Simulation summary

crystal	space group	functional	result
Tl2Pt(CN)4	P21/c	r2SCAN	elastic stiffness constant C44 4.1 GPa; elastic stiffness constant C55 9.4 GPa; elastic stiffness constant C66 4.6 GPa; elastic stiffness constant C15 -5.6 GPa; elastic stiffness constant C25 1.6 GPa; elastic stiffness constant C35 -6.6 GPa
Ce(H2PO2)3·H2O	P-1	r2SCAN+rVV10	elastic stiffness constant C44 8.5 GPa; elastic stiffness constant C55 6.1 GPa; elastic stiffness constant C66 9.8 GPa; elastic stiffness constant C14 0.5 GPa; elastic stiffness constant C15 -2.2 GPa; elastic stiffness constant C16 -0.8 GPa
YZnSn2	P4/mmm	r2SCAN	elastic stiffness constant C11 88.5 GPa; elastic stiffness constant C12 60.3 GPa; elastic stiffness constant C13 49.2 GPa; elastic stiffness constant C33 103 GPa; elastic stiffness constant C44 21.2 GPa; elastic stiffness constant C66 35.9 GPa
C18H28MnN6O2S2	P-1	r2SCAN+rVV10	elastic stiffness constant C45 3.8 GPa; elastic stiffness constant C46 -1.8 GPa; elastic stiffness constant C56 -1.3 GPa
Y6MnSn2S14	P3	r2SCAN	elastic stiffness constant C11 108 GPa; elastic stiffness constant C12 41.6 GPa; elastic stiffness constant C13 48.2 GPa; elastic stiffness constant C33 88.5 GPa; elastic stiffness constant C44 34.9 GPa; elastic stiffness constant C14 3.0 GPa
CuCo3S8	R-3	r2SCAN	elastic stiffness constant C15 4.0 GPa
Cs2SnS3	C2/m	r2SCAN+rVV10	elastic stiffness constant C46 -1.0 GPa
La3AuO6	P2/m	r2SCAN	elastic stiffness constant C11 200 GPa; elastic stiffness constant C12 96.5 GPa; elastic stiffness constant C13 102 GPa; elastic stiffness constant C22 281 GPa; elastic stiffness constant C23 60.4 GPa; elastic stiffness constant C33 160 GPa
CaGeO3 wollastonite	P-1	r2SCAN	elastic stiffness constant C45 0.0 GPa; elastic stiffness constant C46 3.1 GPa; elastic stiffness constant C56 1.0 GPa
Y6CrGe2S14	P1	r2SCAN	elastic stiffness constant C44 36.6 GPa; elastic stiffness constant C55 43.8 GPa; elastic stiffness constant C66 42.7 GPa; elastic stiffness constant C14 -1.2 GPa; elastic stiffness constant C15 -2.5 GPa; elastic stiffness constant C16 0.0 GPa
CaAuZn	Pnma	r2SCAN	elastic stiffness constant C44 30.7 GPa; elastic stiffness constant C55 18.9 GPa; elastic stiffness constant C66 16.4 GPa
C16H20Br4CdN6O8	P-1	r2SCAN+rVV10	elastic stiffness constant C11 66.4 GPa; elastic stiffness constant C12 27.2 GPa; elastic stiffness constant C13 15.8 GPa; elastic stiffness constant C22 28.0 GPa; elastic stiffness constant C23 15.6 GPa; elastic stiffness constant C33 34.4 GPa
LaPdGa2Al	I-4m2	r2SCAN	elastic stiffness constant C11 149 GPa; elastic stiffness constant C12 49.4 GPa; elastic stiffness constant C13 78.7 GPa; elastic stiffness constant C33 144 GPa; elastic stiffness constant C44 42.6 GPa; elastic stiffness constant C66 43.6 GPa
C11H12F2O4	C2	r2SCAN+rVV10	elastic stiffness constant C11 26.0 GPa; elastic stiffness constant C12 9.2 GPa; elastic stiffness constant C13 9.6 GPa; elastic stiffness constant C22 23.4 GPa; elastic stiffness constant C23 9.9 GPa; elastic stiffness constant C33 22.1 GPa
monoclinic InSe	C2/m	r2SCAN+rVV10	elastic stiffness constant C44 17.7 GPa; elastic stiffness constant C55 27.2 GPa; elastic stiffness constant C66 25.1 GPa; elastic stiffness constant C15 0.3 GPa; elastic stiffness constant C25 -14.0 GPa; elastic stiffness constant C35 7.6 GPa
Sc(NO3)2(OH)·3H2O	P-1	r2SCAN+rVV10	elastic stiffness constant C44 15.1 GPa; elastic stiffness constant C55 15.6 GPa; elastic stiffness constant C66 9.9 GPa; elastic stiffness constant C14 -2.5 GPa; elastic stiffness constant C15 5.1 GPa; elastic stiffness constant C16 3.0 GPa